r²SCAN gives a suspended (101)-oriented film, 2.96 nm in thickness, of diplatinum silicide (space group I4/mmm) (27-atomic-layer slab, Pt-terminated on both sides, unrelaxed spacing of 0.82 Å to the subsurface Si layer) a geometry-optimised interlayer separation (layers 1 and 2 from the top) of 0.520 Å, a geometry-optimised interlayer separation (layers 2 and 3 from the top) of 0.922 Å and a geometry-optimised interlayer separation (layers 3 and 4 from the top) of 1.597 Å.